TaMo5HTe8 (#2), (0 0 1)-oriented surface
functional: r2SCAN
work function: 5.1 eV

Y2CrB6 (#55), (0 1 0)-oriented surface
functional: r2SCAN
work function: 4.2 eV

Hf12N13 (#148), (21-31)-oriented surface
functional: r2SCAN
work function: 2.4 eV

ditungsten carbide (#58), (0 1 1)-oriented surface
functional: r2SCAN
work function: 4.4 eV
lab value: W2C (phase not stated): work function 4.58 eV (Richardson value, A = 190 A/cm2K2, thermionic emission)

ordered Zr0.5Ti0.5Te2 (#10), (1 0 0)-oriented surface
functional: r²SCAN+rVV10
work function: 5.0 eV

Sr3NTe (#221), (2 1 0)-oriented surface
functional: PBEsol
work function: 2.6 eV

HfNi3 (#194), (0001)-oriented surface, no spin
functional: r2SCAN
work function: 4.8 eV

Hf3H2Te2 (#142), (0 0 1)-oriented surface
functional: r2SCAN
work function: 3.7 eV